First-principles data

When triclinic Br$_4$CaCl$_2$Li$_2$Mg [P1] is calculated with DFT-PBEsol, the directional harmonic mean hole mass ⟨1/m$_h$*⟩⁻¹ is 1.676 m0, the Hill-averaged shear modulus G$_H$ is 13.24 GPa, the VRH-averaged elastic modulus E is 34.35 GPa, the maximum zone-centre phonon frequency ω$_{max}$ of the modelled cell is 295.3 1/cm, the formation energy referenced to the R3 phases of Li$_2$CaMgCl$_6$ and Li$_2$CaMgBr$_6$ is 4.968 meV atom⁻¹ and the isotropic Poisson ratio (VRH) is 0.297.

When rhombohedral H$_2$HfTe [R3m] is calculated with DFT-r2SCAN, the directional harmonic mean hole mass ⟨1/m$_h$*⟩⁻¹ is 0.270 m0.

When orthorhombic Hg$_4$S$_3$Te [Pmn2$_1$] is calculated with HISS, the directional harmonic mean hole mass ⟨1/m$_h$*⟩⁻¹ is 0.166 m0.

We ran DFT-r2SCAN on rhombohedral BiI$_6$Li$_2$Na [R3] and found that its directional harmonic mean hole mass ⟨1/m$_h$*⟩⁻¹ is 1.479 m0.

When monoclinic Pt$_2$S$_6$Sn [C2/m] is calculated with rVV10, the directional harmonic mean hole mass ⟨1/m$_h$*⟩⁻¹ is 0.730 m0.

We ran DFT-r2SCAN on cubic RhScZn$_4$ [F$\bar{4}$3m] and found that its directional harmonic mean hole mass ⟨1/m$_h$*⟩⁻¹ is 0.151 m0.

When monoclinic BeCd$_4$MgS$_2$Se$_4$ [Cm] is calculated with SCAN+rVV10, the directional harmonic mean hole mass ⟨1/m$_h$*⟩⁻¹ is 0.373 m0.

When Na2Zn2PAs [P-6m2] is calculated with DFT-PBEsol (remark: doubtful), the directional harmonic mean hole mass ⟨1/m$_h$*⟩⁻¹ is 0.132 m0.

When tetragonal CoCsO$_2$ [P4/nmm] is calculated with r²SCAN+SOC (remark: not the ground state; doubtful), the directional harmonic mean hole mass ⟨1/m$_h$*⟩⁻¹ is 1.713 m0.

We ran DFT-r2SCAN on rhombohedral CsLiNaP [R3m] (remark: doubtful) and found that its directional harmonic mean hole mass ⟨1/m$_h$*⟩⁻¹ is 0.829 m0.

We ran AM05 on Cs2Pb2I5Br [Amm2] and found that its directional harmonic mean hole mass ⟨1/m$_h$*⟩⁻¹ is 0.207 m0.

When monoclinic AlInSe$_3$ [C2/m] is calculated with rVV10, the directional harmonic mean hole mass ⟨1/m$_h$*⟩⁻¹ is 0.920 m0.